## polar orthorhombic (Pca2_1) ZrO₂, Si on 6.25% of cation sites, uncompensated O vacancies on 1.56% of O sites, 0 GPa, Zr₃₀Si₂O₆₃ quasirandom supercell, single configuration
HSE06 on r²SCAN+rVV10 geometries results
remark: not checked against measurements
theoretical band gap (counting any defect levels): 2.09 eV

## InSb, Si-for-In substitution, at the chemical-potential limit giving the lowest formation energy, Δμ(Si) = 0 eV, Δμ(In) = -0.41 eV (elemental references)
r²SCAN+rVV10 with HSE06 band edges + a hydrogenic model with r²SCAN's band mass results
remark: an unsure finite-size correction; not checked against measurements
defect formation energy at the valence band maximum (q = 0): 0.78 eV

## CHOH* → HCO* + H* on the Al-terminated RuAl(100) surface
r²SCAN+rVV10//rev-vdW-DF2 results
remark: not checked against measurements
ΔE_rxn (species adsorbed separately): -0.49 eV

## decomposition of surface-bound CH₂C(O)CHC(CH₂)O to surface-bound CH₂C(O)CHC(CH)O and hydrogen adatom on Rh(211)
r²SCAN+rVV10//rev-vdW-DF2 results
remark: the same calculation in rev-vdW-DF2 missed its lab check; the slab's lower magnetic state isn't used
forward barrier E_a,fwd, referenced to the adsorbed reactant: 0.55 eV

## CN adsorbed on W(110)
rev-vdW-DF2 results
remark: this method missed its lab check
formation energy relative to CH₄(g), NH₃(g) and H₂(g): 0.27 eV

## Ga at the Σ5 (210)[001] symmetric tilt grain boundary in fcc Al, most stable interstitial site, one solute atom per 0.89 nm²
DFT-r2SCAN results
remark: this method missed its lab check
energy change on moving the solute from a substitutional site in bulk Al to the segregation site: -0.04 eV

## a-SiO₂ with an OH site density of 4.1 sites/nm², reaction [C4H10O3P]* + Ru(tmm)(CO)3 → [C4H10O3P]Ru(tmm)(CO)2* + CO (Ru(tmm)(CO)3 = tricarbonyl(trimethylenemethane)ruthenium) at a full inhibitor layer of butylphosphonic acid (bound by BuPO3H2 + OH* → PC4H10O3* + H2O; 3.4 per nm²), less one molecule per cell,, A = 1.45 nm² per cell
HSE06-D3(BJ)//r²SCAN+rVV10 results
remark: not checked against measurements; an unconfirmed saddle; one patch of a glass that a learned potential made; the slab has a lower form
E_TS relative to the separated reactants: 1.03 eV
activation barrier from the adsorbed state: 1.74 eV

## CH3CH2O adsorbed on Ru(0001) precovered with 1.9 (Cp) per nm², 1.59 nm² cell
optB88-vdW//rev-vdW-DF2 results
remark: the same calculation in rev-vdW-DF2 missed its lab check on clean surfaces
formation energy relative to CH₄(g), H₂O(g) and H₂(g): 0.78 eV

## W in place of one Si atom 2.7 Å below the Si-terminated hexagonal MoSi2(10-11) surface
r²SCAN+rVV10 on rescaled rev-vdW-DF2 geometries results
remark: the same calculation in rev-vdW-DF2 missed its lab check on pure metals
substitution energy of W for Si relative to bulk W and bulk Si: 2.12 eV
E_seg (vs. equivalent site 4.5 Å deep, negative when this site is preferred): -0.53 eV

## the gas-phase reaction AsH2(iPr) → AsH3 + propene
transition-state theory on PBE0-D3(BJ) results
remark: not checked against measurements
log10 k∞ (s⁻¹) at 200 °C: -13.7
log10 k∞ (s⁻¹) at 300 °C: -8.9
log10 k∞ (s⁻¹) at 400 °C: -5.6

## the reaction Al(CH3CH(CH2)CH3)3* + TiF4* → Al(CH3CH(CH2)CH3)3F* + TiF3* on Al-terminated Al3Ti(110)
optB88-vdW//rev-vdW-DF2 results
remark: this method puts whole depositions too far uphill
ΔE_rxn (species adsorbed separately): 0.19 eV

## bare C54-TiSi2(001), surface Ti atom (bonded to 8 Si, and to O of the adsorbate; level with the adsorbate-free surface's top heavy atom; one of 2 alike) beside intact adsorbed acetic acid, coverage 0.64 per nm²
r²SCAN ΔSCF on r²SCAN+rVV10 geometries results
remark: its lab check passed, but had no case like this; the thin slab distorts; the surface is metastable, as it has a lower form
E_B(Ti 2p3/2) − E_B(substrate Ti 2p3/2): 0.54 eV
Ti 2p3/2 initial-state shift vs. the substrate line: 0.89 eV
Ti 2p3/2 core-level shift from the substrate line (final-state part only): -0.35 eV

## bond scission in CCCC* to give CCC* and a carbon adatom on the Al-terminated (110) facet of γ-TiAl
harmonic transition-state theory on RPBE//rev-vdW-DF2 results
remark: the surface itself rearranges
log10 k_fwd (s⁻¹) at 200 °C: 2.9
log10 k_fwd (s⁻¹) at 300 °C: 4.7
log10 k_fwd (s⁻¹) at 400 °C: 6.0
log10 of the backward rate constant in site⁻¹ s⁻¹ at 300 °C and unit coverages: -0.9

## gaseous WO2(NEtMe)2, name: bis(ethylmethylamido)dioxotungsten
binary-encounter-Bethe (BEB) theory on Hartree-Fock orbitals with an ωB97M-V threshold results
remark: not checked against measurements; Hartree-Fock's electronic state may differ from DFT's
σ_ion (total, electron impact, 70 eV): 25.5 Å²
σ_ion (total, electron impact, 100 eV): 25.5 Å²
σ_ion (total, electron impact, 200 eV): 20.9 Å²
σ_ion (total, electron impact, 500 eV): 12.6 Å²
σ_ion (total, electron impact, 1000 eV): 7.70 Å²

## a-InGaZnO (In:Ga:Zn = 1:3:6), O atom (neighbours Ga at 1.86 Å (which has 3 O), Zn at 1.95 Å (4 O), Zn at 1.99 Å (4 O), Zn at 2.20 Å (5 O); 2.77 Å from the defect) at an O vacancy (charge +1; the missing O was bonded to 1 Ga and 2 Zn; nearest metals Ga at 1.6 Å, Zn at 1.7 Å, Zn at 2.6 Å, Ga at 3.0 Å and Zn at 3.7 Å)
DFT-r2SCAN results
remark: not checked against measurements; a learned potential made the glass; this form is never the stable one in HSE06
oxygen-17 isotropic hyperfine coupling (HFC): -33.5 MHz
¹⁷O hyperfine tensor eigenvalue closest to zero: -20.0 MHz
principal ¹⁷O HFCC (middle in magnitude): -20.1 MHz
¹⁷O hyperfine tensor eigenvalue of greatest magnitude: -60.5 MHz

## SiGe (F-43m) with Ga on 3.12% of the Si sites (7.3×10²⁰ cm⁻³), ordered alloy, periodic array of neutral dopants, at the undoped r2SCAN lattice, site symmetry -43m
DFT-r2SCAN results
remark: not checked against measurements
⟨d_NN⟩ around Ga: 2.416 Å
deviation of the gallium position from the ideal site: 0.00 Å
mean radius R_1 of the replaced atom's first coordination shell in the dopant-free host: 2.402 Å

## isolated Cu adatom on free-standing graphene containing a Stone-Wales defect
r²SCAN+rVV10 results
remark: this method missed its lab check
maximum binding energy over all sites, relative to the free atom (positive = bound): 0.97 eV
penetration transition-state energy vs. free atom: 3.34 eV
ΔE at the most stable site vs. bulk Cu: 3.16 eV
saddle-point energy for Cu permeation through the sheet, relative to bulk Cu: 7.48 eV
ΔE at the most stable site, relative to an adatom on the defect-free sheet: -0.35 eV
ΔE_TS for passing through the sheet (ref. adatom on pristine sheet): 3.97 eV

## a-HfO₂ with an OH site density of 6.7 sites/nm², reaction imidazole → N2C3H3* + H* (by N-H scission), A = 1.19 nm² per cell
optB88-vdW//r²SCAN+rVV10 results
remark: not checked against measurements; one patch of a glass that a learned potential made
ΔE, separated reactants → adsorbed products: -0.80 eV

## Pca2_1 ZrO₂ (011) slab in vacuum (6 cation layers), P along c, adsorption of 1 OH⁻ on the P+ surface and 1 H⁺ on the P− surface per 38 Å²
r²SCAN+rVV10 results
remark: the same calculation in HSE06 missed its lab check; sensitive to the arrangement of H; the k-mesh can miss a band edge
ionization energy (IE) from the bulk VBM at the face with positive polarization charge: 7.22 eV
IE from the bulk valence band edge (P⁻ face): 6.19 eV

## decomposition of surface-bound CH₄ to surface-bound CH₃ and hydrogen adatom on Ir(211)
harmonic transition-state theory on rev-vdW-DF2 results
remark: this method missed its lab check on barriers
log10 k_fwd (s⁻¹) at 200 °C: 10.5
log10 k_fwd (s⁻¹) at 300 °C: 10.7
log10 k_fwd (s⁻¹) at 400 °C: 10.9
log10 of the backward rate constant in site⁻¹ s⁻¹ at 300 °C and unit coverages: 4.4
log10 of the reactive sticking probability at 300 °C: -1.1

## gas-phase dissociation HfF4(AsH3)⁺ (in loosely held pieces) → HfF4 + AsH3⁺
ωB97M-V//ωB97X-D3(BJ) results
remark: not checked against measurements
ΔE_diss(0 K): 0.41 eV

## Br-Si(111) surface with each top Si atom singly terminated, etch step (*Si)3SiBr + HF(g) → (*Si)3SiF + HBr(g) (HF replacing Br), simulation cell of 1.15 nm²
r²SCAN+rVV10 results
remark: its k-points omit Γ, so the gap may be too wide
E_LUMO − E_vac of the slab (after the step, any gaseous product desorbed): -4.49 eV

## 12.5% Si-substituted polar orthorhombic ZrO₂ (Pca21) with layer-by-layer dopant filling of adjacent cation planes normal to a, zero external stress, Zr₂₈Si₄O₆₄ periodic cell, one domain, index 1 for the long axis and 3 for the polar axis, pointing along P relative to fluorite
r²SCAN+rVV10 results
remark: not checked against measurements
elastic modulus C11: 335 GPa
elastic modulus C22: 368 GPa
elastic modulus C33: 373 GPa
elastic modulus C23: 139 GPa
elastic modulus C13: 119 GPa
elastic modulus C12: 146 GPa

## ZnInGaO4 [R3m], As on Ga's site, with the pure elements as reservoirs
rev-vdW-DF2 with HSE06 band edges results
remark: not checked against measurements
formation energy with the Fermi level at midgap: 1.75 eV
equilibrium charge state for a mid-gap Fermi level: 2 e

## clean Cu(111), reaction HfCp(NMe2)3 → Hf(C5H5)(NMe2)2* + NMe2* (HfCp(NMe2)3 = (cyclopentadienyl)tris(dimethylamido)hafnium) at a full inhibitor layer of ethanol (bound by EtOH → C2H5O* + ½ H2; 4.7 per nm²), less one molecule per cell,, A = 1.48 nm² per cell
rev-vdW-DF2//r²SCAN+rVV10 results
remark: not checked against measurements; an unconfirmed saddle; includes a rearrangement of the surface; the inhibitors move aside, over an unknown barrier
E_TS relative to the separated reactants: -0.24 eV
activation barrier from the adsorbed state: 0.46 eV
shift of the transition-state energy by the inhibitor, inhibited less uninhibited surface, each at its best site: -0.05 eV

## aqueous Si–O cleavage reaction between NH₂OH (reacting at its O site) and Si(OSiH₃)₂(OH)-OSiH₃ (a molecular model of SiO₂), 1 M etchant, 3 more waters treated explicitly, associative channel
B3LYP-D4/C-PCM results
remark: this method missed its lab check
Gibbs energy change at 25 °C on going from the structure at the foot of the ωB97M-V barrier to the one at its top: 100.4 kJ mol⁻¹

## vacancy-compensated Ga-doped Pca2₁ Hf₀.₅Zr₀.₅O₂, Ga on 6.25% of cation sites and vacancies on 1.56% of O sites, (001) layer biaxially strained by +2%, one Hf₁₅Zr₁₅Ga₂O₆₃ quasirandom cell, no configurational averaging
r²SCAN+rVV10 results
Bader charge of Ga (average): 1.99 e
Bader charge of Hf (average): 2.73 e
Bader charge of Zr (average): 2.69 e
Bader charge of O (average): -1.35 e

## hexagonal La₂O₃ [P3̄m1], Al-for-La substitution, charge -1, spin 1/2, about Cs symmetry, nucleus: La with 7 O at 2.34 to 2.88 Å, 3.74 Å from the atom with the most spin
r²SCAN on HSE06 geometries results
remark: hardly checked against measurements for such a metal; the cell is far too small for this state; the orbital term is left out, and may be large; the isotropic part lacks core polarization
isotropic part of the ¹³⁹La hyperfine tensor: 32.2 MHz
anisotropic ¹³⁹La hyperfine coupling constant b (A∥ = a + 2b): 5.13 MHz

## an In dangling bond (backed by two As and one O) near the interface of HfO2 on In-terminated InAs(001), 0.3 Å into the InAs from interface 1, the upper cation-terminated (001) face of InAs against HfO2, total charge 0, reaction: In• + H2O → In-OH + H
LC-ωPBE results
remark: one path at one site in one model; the released atom ends up bonded, not free; an end point may not be fully relaxed; not checked against measurements
energy of the initial state with respect to the neutral dangling bond plus free H₂O: -0.34 eV

## amorphous silicon oxycarbide with 9% C and no H (modelled as Si42C10O64), reaction Si-O + H2O → Si-OH + H-O of one molecule with one Si-O bond, at one 1.68 Å bond picked for a low transition state and for a low product, with the attacked Si bonded to 3 O and 1 C, and the leaving O to 2 Si at an angle of 125° to the bond
r²SCAN on r²SCAN+rVV10 geometries results
remark: barely checked against measurements; the glass is a bond-switching model; probably about 0.2 eV too low, to judge by coupled cluster on molecules
transition-state energy relative to the gas-phase molecule and pristine glass: -0.01 eV
activation energy relative to the molecule's lowest-energy state next to the bond: 0.36 eV

## Ne + Fe system (two neutral atoms in free space), spin-polarized (unrestricted), lowest state found
scalar-relativistic r²SCAN results
number of spin-up minus spin-down electrons with the atoms 0.15 Å apart: 2
number of spin-up minus spin-down electrons with the atoms 0.2 Å apart: 2
number of spin-up minus spin-down electrons with the atoms 0.25 Å apart: 2
number of spin-up minus spin-down electrons with the atoms 0.3 Å apart: 0.00
number of spin-up minus spin-down electrons with the atoms 0.4 Å apart: 2
number of spin-up minus spin-down electrons with the atoms 0.45 Å apart: 2

## gas-phase reaction SiH3(NHEt) → SiH3(NH2) + C2H4
PBE0-D3(BJ) results
remark: not checked against measurements
ΔrH(298 K): 80.6 kJ mol⁻¹
ΔS_rxn at 298 K and 1 bar: 150 J/(mol K)